Calculations on a free-standing (101) slab of polar orthorhombic (Pca21) ZrO2 with 8 cation layers (polar c axis, 1 O adsorbed as peroxide per 37 Å² cell on each surface) with PBEsol on r2SCAN+rVV10 geometries (remark: not checked against measurements; it may have no barrier to the lower form; only metastable) yield a difference in vacuum energy level, positively poled face minus negatively poled face of -2.64 eV.

With r2SCAN on r2SCAN+rVV10 geometries, we obtain for a free-standing (111) film of 5 cation layers cut from polar orthorhombic (Pca21) HfO2 (polar axis c, with 4 × (O added as a peroxide) on each face per 45 Å² cell) (remark: not checked against measurements; the relaxation didn't fully converge; unsure, as the film's gap is nearly or fully closed in r2SCAN+rVV10; without spin, though a triplet is lower in r2SCAN+rVV10) a difference in vacuum energy level, positively poled face minus negatively poled face of 0.58 eV.

Calculations on a free-standing (001) film of 6 cation layers cut from polar orthorhombic (Pca21) Hf0.5Zr0.5O2 (polar axis c, Hf and Zr in alternate planes, with 4 H2O taken up on each face per 26 Å² cell, faces named by its polarization as cut) with PBEsol on r2SCAN+rVV10 geometries (remark: not checked against measurements; the film left that phase as it relaxed, and what it became depends on the search; some molecules are loosely bound and turn easily; sensitive to the arrangement of H) yield a difference in vacuum energy level, positively poled face minus negatively poled face of -1.53 eV.